First-principles data

B₂NP (space group C2/m) (1 GPa) was studied in PBE+D3(BJ), where its maximum distance from N to its first-shell neighbors equals 1.546 angstrom and its relative volume variation equals -2.917 %.

Within r2SCAN, HfWN2 (space group P-6m2) (at 8 GPa) (remark: doubtful) is found to have a maximum distance from N to its first-shell neighbors of 2.573 angstrom.

MnSiN2 (space group Pna21) was studied in r2SCAN, where its maximum distance from N to its first-shell neighbors equals 1.749 angstrom.

Within r2SCAN, N₂NbTa (space group Amm2) (-0.5% uniaxial strain parallel to [100]) is found to have a maximum distance from N to its first-shell neighbors of 2.229 angstrom and an average transverse strain of 0.096 %.